Simulation summary

Compound; Space group; System; Method; Remark; Result
Si(100)-2×1:H, with a single H on every dimer atom; -; "reaction Mo(MeCp)(CO)2(NO) → MoC8H7NO3* (in which the surface's Si-Si bond parts; Mo(MeCp)(CO)2(NO) = dicarbonyl(methylcyclopentadienyl)(nitrosyl)molybdenum), simulation cell cross-section 1.18 nm²"; HSE06-D3(BJ)//r2SCAN+rVV10; "not checked against measurements; other bonds change too"; reaction energy from the separated reactants to the adsorbed products -1.10 eV
α-cristobalite SiO2(101) with 4.9 Si-CH3 per nm²; -; band of the symmetric C-H stretch of CH3 bonded to Si (8 modes per cell), supercell cross-section 1.6 nm²; rev-vdW-DF2; not checked against measurements; IR intensity per cell with the field normal to the surface 9.6 km/mol
the reaction TiF4(g) + 5/2 [AlI3]2(g) + 13/2 H2(g) → Al3Ti(s) + 2 AlF2I(g) + 13 HI(g); -; -; RPBE//rev-vdW-DF2; this method missed its lab check, putting depositions too far uphill; "reaction energy from total electronic energies 12.62 eV; reaction Gibbs energy at 200 °C with all gaseous species at partial pressures of 1 bar 8.48 eV; reaction Gibbs energy at 300 °C with all gaseous species at partial pressures of 1 bar 7.72 eV; reaction Gibbs energy at 400 °C with all gaseous species at partial pressures of 1 bar 6.97 eV"
a-InGaZnO4 slab with 6.9 surface OH per nm²; -; reaction Mo(CO)6 → Mo(CO)5* + CO, 1.16 nm² supercell, gas pressure 10 Pa; transition-state theory on HSE06-D3(BJ)//r2SCAN+rVV10; "r2SCAN+rVV10 missed its lab check on sticking probabilities; one patch of a glass that a learned potential made; the slab has a lower form"; "Arrhenius Ea of the reaction from the adsorbed state at 250 °C 1.16 eV; lg(k/s⁻¹) for the reaction starting from the adsorbed state, 250 °C 1.8; lg(k_rev/s⁻¹), T = 250 °C 6.6; log10 of the reaction probability per impingement at T = 250 °C -8.2"
amorphous In-Ga-Zn-O (In:Ga:Zn = 2:1:1); -; "O atom (bonded to 2 In and 1 Ga; 2.92 Å from the defect) at interstitial H (charge -1; as H on metal; nearest metals Ga at 1.8 Å, In at 2.1 Å, Zn at 2.6 Å, Zn at 2.7 Å and In at 3.0 Å)"; DFT (r2SCAN); "such values missed their lab check; a learned potential made the glass; usually not the lowest form at this charge"; "oxygen-17 quadrupolar coupling C_Q 3.92 MHz; EFG asymmetry parameter η 0.35"
HgCsBr3; Pm-3m; geometry optimized at the r²SCAN level; PBEsol + Boltzmann transport with a constant mean free path; "the same calculation in r2SCAN missed its lab check; without dispersion, so weakly bound layers or chains may lie too far apart; the mean Hall coefficient's sign depends on the scattering that is assumed"; ordinary RH (295 K, B → 0) 38.1 ×10⁻¹⁰ m³/C
adsorbate-free Mo(110); -; "O atom (bonded to C, and to Mo of the surface; accepting an H bond from O) of intact adsorbed acetylacetone (enol), surface coverage 0.89 nm⁻²"; r2SCAN+rVV10; -; "O–C bond length 1.37 Å; interatomic distance of the O-Mo bond (adsorbate to substrate) 2.04 Å; H···A hydrogen-bond length (accepted from O) 1.65 Å; z coordinate relative to the highest non-hydrogen atom of the slab without adsorbate 2.1 Å"
reaction Ti(CH3)Cl* → TiCl* + CH3* on Al-terminated γ-TiAl(110); -; -; rev-vdW-DF2; this method missed its lab check; reaction barrier measured from the adsorbed reactant 1.08 eV
a-TiO2 slab with 4.1 surface OH per nm²; -; "H2 adsorbed on a full inhibitor layer of butanethiol (bound by BuSH + OH* → C4H9S* + H2O; 2.7 per nm²), simulation cell cross-section 1.46 nm²"; r2SCAN+rVV10; one patch of a glass that a learned potential made; "closest H···Ti contact, H of the molecule to Ti of the surface 3.47 Å; q_Bader of the adsorbed molecule -0.01 e"
amorphous HfO2 with 6.7 OH per nm²; -; "reaction [C2H3O2]* + Ru(tmm)(CO)3 → [C2H3O2]Ru(tmm)(CO)2* + CO (Ru(tmm)(CO)3 = tricarbonyl(trimethylenemethane)ruthenium) at a full inhibitor layer of acetic acid (bound by AcOH + OH* → C2H3O2* + H2O; 6.7 per nm²), 1.19 nm² cell, gas at 10 Pa"; transition-state theory on optB88-vdW//r2SCAN+rVV10; "not checked against measurements; one patch of a glass that a learned potential made; with estimated vibrations"; "Arrhenius-form activation energy for release of the gaseous product from the surface at 250 °C 0.25 eV; log10 k_des (k_des in s⁻¹) for the gaseous product at 250 °C 11.5"
gas-phase dissociative ionization e⁻ + Hf(MeCp) → Hf⁺ + MeCp + 2 e⁻; -; -; B2GP-PLYP-D3(BJ)//ωB97X-D3(BJ); "not checked against measurements; spin-contaminated; an atom's spin-orbit lowering may be too small"; thermodynamic energy threshold E_thr at 0 K 10.77 eV
Ca4Hf3O10 in the Ruddlesden-Popper structure; -; sp. gr. P21/c, zero external stress, indexed on the ideal Ruddlesden-Popper cell, b ≥ a; DFT-PBEsol; "the same calculation in PBEsol on the r2SCAN+rVV10 structure missed its lab check; the Ruddlesden-Popper cell can't hold tilts that may lower it"; "a-axis high-frequency permittivity ε∞ 4.27; bb component of the electronic dielectric tensor 4.27; optical permittivity ε∞ along c 4.20"